Calculated properties

compound  case  functional  remark  result
the gas-phase protolysis WO2Cl2 + CH3OH → WO2(CH3O)Cl + HCl  -  ωB97M-V//ωB97X-D3(BJ)  this method missed its lab check on activation energies  enthalpy of activation at 298 K (singlet pathway, from separated reactants) 18.3 kJ mol⁻¹
the gas-phase ligand exchange Si(CH3)3(N(CH3)2) + AlCl3 → SiCl(CH3)2(N(CH3)2) + Al(CH3)Cl2  -  r2SCAN-D4//ωB97X-D3(BJ)  not checked against measurements  enthalpy of activation at 298 K (singlet pathway, from separated reactants) 53.7 kJ mol⁻¹
gas-phase reaction Si(nPr)(OMe)3 + HF → SiF(OMe)3 + C3H8  -  CCSD(T)//PBE0-D3(BJ)  not checked against measurements; the barrier from the reactants' complex may be much higher  one-step activation enthalpy at 298 K relative to the separated reactants 141.2 kJ mol⁻¹
gas-phase reaction NbF5 + SiH4 → NbHF4 + SiH3F  -  r2SCAN-D4//PBE0-D3(BJ)  not checked against measurements  one-step activation enthalpy at 298 K relative to the separated reactants 71.0 kJ mol⁻¹
the gas-phase reaction Se(NHMe)2 → SeH(NHMe) + HN=CH2  -  CCSD(T)//PBE0-D3(BJ)  not checked against measurements  one-step enthalpic barrier at 298 K 201.9 kJ mol⁻¹
gas-phase reaction Zr(NEtMe)(OMe)3 → ZrH(OMe)3 + MeN=CHMe  -  ωB97M(2)//PBE0-D3(BJ)  not checked against measurements; the saddle lies below the separated products  one-step enthalpic barrier at 298 K 159.9 kJ mol⁻¹
the gas-phase reaction AlCl2(NHMe) → AlHCl2 + HN=CH2  -  r2SCAN-D4//PBE0-D3(BJ)  not checked against measurements; the saddle lies below the separated products  one-step enthalpic barrier at 298 K 153.1 kJ mol⁻¹
gas-phase reaction CH3CH2OH + cyclo[OSiH2OSiH2OSiH2OSiH2] → CH3CH2OSiH2OSiH2OSiH2OSiH2OH  second reactant: a molecular model of a siloxane ring of four Si; surface modeled: silica  ωB97M-V//ωB97X-D3(BJ)  not checked against measurements  enthalpy of activation at 298 K (singlet pathway, from separated reactants) 85.8 kJ mol⁻¹
gas-phase reaction Al(N(CH3)2)2(hfac) → AlH(N(CH3)2)(hfac) + CH3NCH2  hfac: hexafluoroacetylacetonate  PBE0-D3(BJ)  the same calculation in ωB97M-V missed its lab check on main-group barriers  enthalpy barrier at 298 K for one step 217.1 kJ mol⁻¹; ΔS‡(298 K, 1 bar), single step -10 J/(mol K)
vapor-phase reaction of the amidinate Ir(Me-amd)(CO) with NH3 yielding IrH(Me-amd)(NH2)(CO)  Me-amd: N,N'-dimethylacetamidinate  ωB97M-V//ωB97X-D3(BJ)  this method missed its lab check on activation energies  enthalpy of activation at 298 K (singlet pathway, from separated reactants) -48.4 kJ mol⁻¹
gas-phase reaction SiH3OH → SiHOH + H2  -  RPBE//PBE0-D3(BJ)  the same calculation in ωB97M-V missed its lab check on main-group barriers  enthalpy barrier at 298 K for one step 235.3 kJ mol⁻¹
WOCl4 + SiH2I2 → WOCl3I + SiH2ClI (gas-phase ligand exchange)  -  CCSD(T)//ωB97X-D3(BJ)  not checked against measurements; its basis overbinds saddles with such heavy atoms, so the barrier is probably too low  enthalpy of activation at 298 K (singlet pathway, from separated reactants) 69.0 kJ mol⁻¹
the gas-phase reaction CrO2Cl2 + HF → CrO2FCl + HCl  -  PBE0-D3(BJ)  not checked against measurements; the barrier from the reactants' complex may be much higher  one-step activation enthalpy at 298 K relative to the separated reactants 69.7 kJ mol⁻¹; single-step activation entropy from isolated reactants at T = 298 K, p = 1 bar -142 J/(mol K)
gas-phase reaction SiCl3OCH3 → SiHCl3 + HCHO  -  rev-vdW-DF2//PBE0-D3(BJ)  the same calculation in ωB97M-V missed its lab check on main-group barriers  enthalpy barrier at 298 K for one step 308.8 kJ mol⁻¹
gas-phase reaction PH2(NHtBu) → PH2(NH2) + Me2C=CH2  -  ωB97M-V//PBE0-D3(BJ)  not checked against measurements  one-step enthalpic barrier at 298 K 296.2 kJ mol⁻¹; one-step activation free energy at 298 K and 1 bar 292 kJ mol⁻¹; one-step activation free energy at 500 K and 1 bar 289 kJ mol⁻¹; one-step activation free energy at 700 K and 1 bar 287 kJ mol⁻¹
gas-phase reaction SiMe3(OEt) + H2O → SiMe2(OH)(OEt) + CH4  -  ωB97M(2)//PBE0-D3(BJ)  not checked against measurements; the barrier from the reactants' complex may be much higher  one-step activation enthalpy at 298 K relative to the separated reactants 185.8 kJ mol⁻¹